Calculated properties

When the V_C^× defect (next to 6 Hf) in NbHf2TiC4 in R3m (supercell of 32 atoms) is calculated with r²SCAN, the electronic density of states near the Fermi level (within about 0.4 eV) is 0.228 states/eV per atom.